First-principles data

r2SCAN+rVV10 predicts that TiVSe<sub>4</sub> (C2/m) has a Ti magnetic moment of 0.10 μB and a V magnetic moment of 1.32 μB.